Computed values

* C14H16Cu2N8S4 (P-1), pressure: 0.5 GPa: MN15 net magnetic moment μ 0.05 Bohr magnetons per atom
* PtFe7 (Pmmm): vdW-DF-C09 net magnetic moment μ 2.22 Bohr magnetons per atom
* PtCr (P4/mmm), uniaxially strained by -1% along [001]: r2SCAN+SOC net magnetic moment μ 0.00 Bohr magnetons per atom
* Mn3MgSeSTe2 (Cm), cell parameters taken from MgCd3SeSTe2: DFT (r2SCAN) net magnetic moment μ 1.88 Bohr magnetons per atom